Task: estimate the r2SCAN+rVV10 result for Al substituting for Hf paired with an O vacancy at the 180° domain wall on (010) in polar orthorhombic (Pca2₁) Hf0.5Zr0.5O2 (charge state +1, 3-fold O site, defect positions (0, 0, 0) and (-0.25, -0.25, -0.25) in the cell of the nonpolar parent phase, alternating cation layers along c, tetragonal pattern and polar-layer registry preserved, 1 defect/53 Å² of wall) (remark: not checked against measurements; the defect partly reverses its neighbours; uncorrected for its images' field, which can attract the wall).
Answer: absolute energy difference between the two domains 0.647 eV

Task: estimate the r2SCAN+rVV10 result for a vacant O site at the 180° domain wall lying in the (010) plane of the polar o-phase (Pca2₁) of HfO2 (defect of charge +2 at the 4-coordinated O site (0.25, 0.25, 0.25) in paraelectric parent coordinates, one per 53 Å² of wall, tetragonal pattern unreversed, polar layers unshifted) (remark: not checked against measurements; uncorrected for its images' field, which can attract the wall).
Answer: absolute energy difference between the two domains 0.001 eV